First-principles data

According to DD-PBE0 on HSE06 geometries, the Li–F complex (Li(Zn)–F(O)) in InGaZnO4 (IGZO) in P2/m, no. 10 (Ga and Zn ordered in rows, charge +2, spin 1, on the O site with 3 In and 1 Zn at a mean 2.12 Å, about C1 symmetry, nucleus: F with 1 Li at 2.04 Å and 3 In at 2.29 to 2.33 Å, part of the defect, 2.79 Å from the atom with the most spin) has a ¹⁹F isotropic hyperfine interaction A_iso of 0.22 MHz, a ¹⁹F axial hyperfine parameter (A∥ − a_iso)/2 of -5.57 MHz and a Voronoi spin population of the atom of 0.007 electrons.
According to TASK on r2SCAN geometries, Si:Sn (Fd-3m, [Sn] = 9.2×10²⁰ cm⁻³, 1.85% of Si sites) (periodically repeated neutral dopants, lattice constants fixed at the undoped r2SCAN values, no SOC) (remark: not checked against measurements) has a number of free charge carriers in the host bands per impurity atom of 0.00.
At the rev-vdW-DF2 level, Cu(111) with an adlayer of H atoms (surface cell area 0.9 nm²) (remark: at best metastable in rev-vdW-DF2) shows an eΦ at an adsorbate coverage of 20.0 per nm² of 4.74 eV, an average QTAIM (Bader) charge per adsorbate at 20.0 nm⁻² of -0.21 e, an eΦ at an adsorbate coverage of 22.2 per nm² of 4.46 eV and an average QTAIM (Bader) charge per adsorbate at 22.2 nm⁻² of -0.19 e.
According to PBE0-D3(BJ)//ωB97X-D3(BJ), the gas-phase dissociation TiF4(SMe2) → TiF4 + Me2S (remark: not checked against measurements) has a bond dissociation energy (BDE) at 0 K of 0.54 eV.
According to binary-encounter-Bethe (BEB) theory on Hartree-Fock orbitals with an ωB97M-V threshold, gaseous Si(NHSiMe3) (name: (trimethylsilylamido)silicon) (remark: not checked against measurements) has an electron-impact ionisation rate coefficient for Maxwellian electrons at kT = 2 eV of 1.5e-15 m³/s, an electron-impact ionisation rate coefficient for Maxwellian electrons at kT = 3 eV of 7.1e-15 m³/s, an electron-impact ionisation rate coefficient for Maxwellian electrons at kT = 5 eV of 3.3e-14 m³/s and an electron-impact ionisation rate coefficient for Maxwellian electrons at kT = 10 eV of 1.4e-13 m³/s.
According to r2SCAN+rVV10, the reaction O-H* + O-Hf(NEtMe)3* → (O)2Hf(NEtMe)2* + HNEtMe (later ligand exchange; following O-H* + Hf(NEtMe)4 → O-Hf(NEtMe)3* + HNEtMe; the grafted Hf is bonded to one O of the surface) on amorphous SiO2 with 4.1 OH/nm² (1.45 nm² surface cell) (remark: this method missed its lab check on barriers; may be largely strain; one patch of a glass that a learned potential made) has a forward activation energy of 0.16 eV, a reverse barrier height with respect to the products in their adsorbed state of 0.83 eV and an overall activation energy, largest rise from any state to a later one, with desorption included of 0.62 eV.
According to ωB97M(2)//PBE0-D3(BJ), the gas-phase reaction BH2(SiMe3) → BH2 + SiMe3 (remark: not checked against measurements) has a BDE_298 of 363.9 kJ mol⁻¹.
According to DFT-HSE06, oxygen vacancy near the a-HfO2/a-In3GaZn2O8 interface (3.9 Å deep in the a-In3GaZn2O8 layer measured from interface 2, bonded to 4 In) (remark: one site in one model; the defect moves or rebonds away from this site) has a total spin magnetic moment (q = +2) of 0.00 μB and a R_min(In-In) across the vacancy (charge +2) of 3.27 Å.
At the DFT-HSE06 level, HfO2 in the tetragonal P42/nmc phase with 3.12% tin substitution on the cation sublattice (fully relaxed, single Hf31SnO64 SQS) (remark: the same calculation in r2SCAN+rVV10 missed its lab check; functionals disagree widely) shows a mean strain-clamped static permittivity, electronic plus ionic of 113.3, an ε_min^S (static, smallest principal value) of 17.1, an intermediate principal value of the clamped static dielectric tensor of 122.8 and a highest principal component of the static clamped-strain permittivity of 200.1.
According to transition-state theory on HSE06-D3(BJ)//r2SCAN+rVV10, the reaction O-H* + Mo(C6H6)2 → O-Mo(C6H6)(C6H6·H)* on Cu2O(100) slab with 5.6 bridge-bonded OH per nm² (native Cu oxide model) (A = 1.43 nm², P = 10 Pa) (remark: r2SCAN+rVV10 missed its lab check on sticking probabilities; a lower path may exist; a structure isn't fully relaxed; the product can fall back, so it assumes a further step that takes 1 s; with estimated vibrations) has a base-10 logarithm of the per-site net rate in s⁻¹ at 150 °C, assuming no competing reactions of -14.5, a base-10 logarithm of the per-site net rate in s⁻¹ at 250 °C, assuming no competing reactions of -14.0, a base-10 logarithm of the per-site net rate in s⁻¹ at 350 °C, assuming no competing reactions of -13.7 and a base-10 logarithm of the per-site net rate in s⁻¹ at 450 °C, assuming no competing reactions of -13.5.
At the DFT-HSE06 level, V_O near the SiO2/Si0.5Ge0.5(001) interface, Si0.5Ge0.5 strained to Si (4.5 Å deep in the a-SiO2 layer measured from interface 2, bonded to 2 Si) (remark: one site in one model; shallow levels aren't counted) shows a stable charge from the valence band maximum to the conduction band minimum of Si0.5Ge0.5 of 0.00 e.
At the RPBE//rev-vdW-DF2 level, the reaction CpH* → (Cp)* + H* on Sc/Si-terminated ScSi(010) (axes c < a < b) (remark: not checked against measurements) shows an energy change of the surface reaction, each species adsorbed on its own of -1.17 eV.
According to DFT-r2SCAN, a single interstitial La atom in a-TiO2 (net charge +3, mean of the cells) (remark: not checked against measurements; a learned potential made the glass; a lower path may be missing) has an overall barrier to travel 10 Å from the most stable position of 4.47 eV.
According to PBEsol + Landauer transport, O (interstitial) at a grain boundary in RuAl (CsCl prototype, asymmetric Σ75, (3 -4 0)/(2 -11 10), 52.2°) (site 115 of 127, sorted from most to least stable with an ML potential, 0.75 solute atoms nm⁻²) (remark: the same calculation in r2SCAN missed its lab check on pure metals' clean boundaries) has an excess specific resistance relative to the clean boundary of 0.146 fΩ m², an AR of 1.42 fΩ m², a mean electron reflectance with the (3 -4 0) grain as the incident side of 66.0 %, a mean electron reflectance with the (2 -11 10) grain as the incident side of 66.1 % and a Landauer conductance per unit cross-sectional area of 0.4634 ×10¹⁵ S/m².
At the r2SCAN on HSE06 geometries level, Sn on In's site next to a vacancy of In in bixbyite In2O3 in Ia-3 (charge -1, spin 1/2, on the In site with 6 O at a mean 2.18 Å and the In site with 6 O at a mean 2.19 Å, about C1 symmetry, nucleus: In with 6 O at 2.11 to 2.24 Å, 2.23 Å from the atom with the most spin) (remark: this charge is never the stable one) shows a ¹¹⁵In nuclear quadrupole coupling constant of 138 MHz and a Voronoi spin population of the atom of -0.006 electrons.
According to transition-state theory on optB88-vdW//r2SCAN+rVV10, the reaction O-H* + HfCl4 → O-HfCl3* + HCl at a full inhibitor layer of aniline (bound by aniline + OH* → C6H6N* + H2O; 3.6 per nm²), less one molecule per cell, on w-CoO(0001) with a bridging OH density of 5.7 × 10¹⁴ cm⁻² (Co native oxide model) (A = 1.40 nm², P = 10 Pa) (remark: not checked against measurements; from a constrained structure, not a true saddle; the true top may be higher; this method nearly closes the oxide's gap; with estimated vibrations) has a base-10 logarithm of the per-site net rate in s⁻¹ at 150 °C, assuming no competing reactions of 2.1, a base-10 logarithm of the per-site net rate in s⁻¹ at 250 °C, assuming no competing reactions of 3.9 and a base-10 logarithm of the per-site net rate in s⁻¹ at 350 °C, assuming no competing reactions of 4.1.